Calculated properties

crystal, system, functional, remark, adsorption energy (negative if bound) [eV]
CH3CH2OH on Ir(111) at an initial Cp coverage of 1.9 nm⁻², cell cross-section 1.61 nm^2, RPBE//rev-vdW-DF2, the same calculation in rev-vdW-DF2 missed its lab check on clean surfaces; the layer has a lower arrangement that the search missed, 0.32